First-principles data

interstitial H in amorphous In-Ga-Zn oxide (In:Ga:Zn = 5:1:3), 168-atom sample no. 4; HSE06 (remark: a learned potential made the glass; the activation energy is too high, to judge by measurements); macroscopic migration barrier, highest saddle on the easiest long-range path minus deepest-site energy, q = +1 1.19 eV
an O vacancy in amorphous In-Ga-Zn oxide (In:Ga:Zn = 3:1:1), 168-atom sample no. 7; HSE06 (relaxed in HSE06) (remark: a learned potential made the glass; not checked against measurements; the highest saddle's energy is only estimated; corrected for the glass's own relaxation); macroscopic migration barrier, highest saddle on the easiest long-range path minus deepest-site energy, q = +2 1.13 eV
interstitial H in amorphous In-Sn-Zn oxide (In:Sn:Zn = 4:1:1), 150-atom sample no. 3; DD-PBE0 (remark: a learned potential made the glass; the activation energy is too high, to judge by measurements on In-Ga-Zn oxides); macroscopic migration barrier, highest saddle on the easiest long-range path minus deepest-site energy, q = +1 1.41 eV